DFT results

Compound & Symmetry & System & Functional & Remark & Highest-frequency Γ mode without LO–TO splitting [cm-1] \\
\hline
YAlN2 & R-3m & - & DFT-PBEsol & without LO-TO splitting & 622 \\
Br₃NbO & C2/m & lattice parameters set to PaOBr₃ values & r2SCAN+D3(BJ) & without LO-TO splitting & 649 \\